rev-vdW-DF2 predicts that an ordered monolayer of the alkene C6H12 (Si-H* + R-CH=CH2 → Si-CH2CH2R*, R = butyl) on Si(100)-(2×1), with one H on each dimer atom (3.38 molecules per nm², 2 per cell) (remark: this kind of calculation missed its lab check) has a monolayer thickness (from the uncoated surface's top atom to the molecules', not counting H) of 5.2 Å. rev-vdW-DF2 gives an ordered monolayer of the phosphonic acid C10H6F17O3P (R-PO(OH)2 → RPO3H* + ½ H2, R = 1H,1H,2H,2H-perfluorodecyl) on bare Au(111) (2.75 molecules per nm², 1 per cell) (remark: this kind of calculation missed its lab check; without the herringbone reconstruction) a monolayer thickness (from the uncoated surface's top atom to the molecules', not counting H) of 13.2 Å.